Calculated properties

Within SOGGA11, P incorporated on the Sb sublattice (P$_\text{Sb}$) (site 2 of 4) in ordered In$_{0.8}$Al$_{0.2}$As$_{0.2}$Sb$_{0.8}$ [Imm2, No. 44] (1 in 12) (remark: doubtful: it includes the strain energy of another functional's geometry) is found to have an energy of substitution of -0.48 eV.

Experiment gives undoped Cu2ZnSiS4 (wurtz-stannite, Pmn21) a band gap of 2.97 eV (300 K, indirect). Within LDA, Sb incorporated on the Si sublattice (Sb$_\text{Si}$) in Cu$_{2}$ZnSiS$_{4}$ [Pc, No. 7] (1 in 4) is found to have a computed maximum bandgap in the neighbourhood of the Fermi energy of 1.025 eV and a computed occupied-unoccupied gap of 0.000 eV.